Formula  System  Method  Remark  Estimated kinetic energy of outward center-of-mass motion of escaped HfF3O for a recoil of 18.36 eV [eV]
amorphous HfO2 with 2 F substituted for each O at 10.0 per nm², from the bare surface  recoil ejection of HfF from the surface, HfF with its bridging ligands kicked collectively along the outward normal, 3 Hf–O + 2 Hf–F + 1 F–Hf bonds to the surface, Hf depth 3.39 Å below the top atom, cell area 1.19 nm², 0 K  r²SCAN molecular dynamics  not checked against measurements; may be off, as the trajectory didn't conserve energy well; a learned potential made the glass  0.46